Simulation summary

Compound	Case	Functional	Remark	Result
pair of Mg and Hf atoms, each substituting for Ga, at the 180° domain wall on the (213̄0) plane of wurtzite GaN	IDB* domain wall, kink-to-kink distance 2½ cells, step carried by the kinks already present, charge 0, two-site defect at (0.333, 0.667, 0) and (-0.667, -0.333, 0) of the nonpolar parent unit cell, planar defect density of 1 per 87 Å² of wall	r²SCAN on r²SCAN+rVV10 geometries	not checked against measurements	defect-to-DW binding energy (positive means attraction) 0.128 eV; absolute energy difference between the two domains 0.000 eV
zirconium substituted on the hafnium site at the 180° domain wall on (010) in ferroelectric Pca2_1 Hf₀.₅Zr₀.₅O₂	tetragonal pattern conserved, polar layers in registry, cation order in alternating planes along c, ε_biax = -1% perpendicular to the polar axis, q = 0, defect at (0, 0, 0) in fractional coordinates of the non-polar parent cell, 53 Å² of wall per defect	PBEsol on r²SCAN+rVV10 geometries	not checked against measurements	defect-to-DW binding energy (positive means attraction) 0.024 eV; absolute energy difference between the two domains 0.000 eV
O vacancy at the 180° domain boundary on the (010) plane in polar Pca2₁ HfO₂	with the tetragonal pattern kept and the polar layers in register, at -2% biaxial strain across the polar axis, charge 0, defect at (0.25, 0.75, 0.25) of the non-polar parent's cell, 3-fold O site, one defect per 52 Å² of wall	PBEsol on r²SCAN+rVV10 geometries	not checked against measurements	defect-to-DW binding energy (positive means attraction) 0.064 eV; absolute energy difference between the two domains 0.000 eV
aluminum substituted on the zirconium site at the 180° domain wall on (100) in ferroelectric Pca2_1 ZrO₂	wall without tetragonal-mode reversal or polar-layer shift, one q = -1 defect per 51 Å² of wall, located at (0, 0, 0) in the non-polar parent cell	r²SCAN on r²SCAN+rVV10 geometries	not checked against measurements; the fixed cell favours places midway through a step; the wall is held partway through a step, so it depends on the defects' spacing; uncorrected for its images' field, which can attract the wall	defect-to-DW binding energy (positive means attraction) 0.127 eV
Cd-for-Zn substitution at the (213̄0) 180° domain wall of wurtzite-structure ZnO	IDB* inversion domain boundary, kinks every 2½ unit cells, wall step by motion of these kinks, defect charge 0, 1 defect per 89 Å² of wall	r²SCAN on r²SCAN+rVV10 geometries	not checked against measurements	defect-to-DW binding energy (positive means attraction) 0.030 eV; absolute energy difference between the two domains 0.000 eV
Ca-for-Zn substitution at the (213̄0) 180° domain wall of wurtzite-structure ZnO	IDB* inversion domain boundary, kinks every 2½ unit cells, wall step by motion of these kinks, defect charge 0, 1 defect per 89 Å² of wall	PBEsol on r²SCAN+rVV10 geometries	not checked against measurements	defect-to-DW binding energy (positive means attraction) 0.080 eV; absolute energy difference between the two domains 0.000 eV